Simulation summary

At the PBEsol level, Hf2MoAg (No. 123) shows a formation energy of -0.1 eV/atom.

According to PET-OMAD-S (machine-learned potential), MgSn2HgTe4 (No. 10) has a formation energy of -0.4 eV/atom.

According to PET-MAD-S 1.6 (machine-learned potential), Pb3GeS3Se (No. 160) has a formation energy of -0.5 eV/atom.

At the r2SCAN level, Y4P3Sb (No. 65) shows a formation energy of -1.7 eV/atom.

At the MS-B86bl level, TiPt5 (No. 65) (remark: doubtful: it includes the strain energy of another functional's geometry) shows a formation energy of -0.7 eV/atom.

According to r2SCAN+SOC, TiZrGe (No. 139) (remark: doubtful: it includes the strain energy of another functional's geometry) has a formation energy of -0.5 eV/atom.

At the rSCAN level, TiVC2 (No. 194) (remark: doubtful: it includes the strain energy of another functional's geometry) shows a formation energy of -0.7 eV/atom.

According to optB86b-vdW, Cd4SSe2Te (Pmm2) (remark: doubtful: it includes the strain energy of another functional's geometry) has a formation energy of -0.5 eV/atom.

According to MACE-MPA-0 (machine-learned potential), BaPb3O4 (No. 107) has a formation energy of -1.6 eV/atom.

At the HSE06 level, Mo6As5P (No. 189) shows a formation energy of -0.4 eV/atom.

At the PBEsol level, Pb3Zr2HfO9 (P3m1) shows a formation energy of -2.5 eV/atom.

At the PET-MAD-S 1.6+D3(BJ) (machine-learned potential) level, Rb2PbZnF6 (Fm-3m) shows a formation energy of -2.8 eV/atom.

According to PBEsol, CdLuAlSe3Te (No. 1) has a formation energy of -0.9 eV/atom.

According to r2SCAN, ScZn3AlO6 (No. 160) has a formation energy of -2.5 eV/atom.

At the HSE06+D3(BJ) level, CuAg7S4 (No. 8) shows a formation energy of -0.1 eV/atom.

According to PET-MAD-S 1.6 (machine-learned potential), NbW2RuN4 (P3m1) has a formation energy of -0.4 eV/atom.

According to SCAN, Ag2Al2Se3S (No. 5) (remark: doubtful: it includes the strain energy of another functional's geometry) has a formation energy of -0.8 eV/atom.

According to r2SCAN+rVV10, Hf2InC (No. 166) has a formation energy of -0.8 eV/atom.

According to r2SCAN+rVV10+SOC, Ta2AgPt5 (No. 123) (remark: doubtful: it includes the strain energy of another functional's geometry) has a formation energy of -0.6 eV/atom.

According to HSE06, SrLaAl2Si2 (P-3m1) has a formation energy of -0.6 eV/atom.

When ZnSnAs2 (I-42d) is measured, the formation enthalpy is -58.6 kJ/mol. At the r2SCAN level, ZnSnAs2 (No. 160) shows a formation energy of -0.2 eV/atom.

According to LDA, Cu2HgIn2Se4S (Cm) (remark: doubtful: it includes the strain energy of another functional's geometry) has a formation energy of -0.4 eV/atom.

At the LDA level, InAl2CNO (No. 166) shows a formation energy of -1.1 eV/atom.

According to WC, MgZnGeSe3S (P1) has a formation energy of -0.7 eV/atom.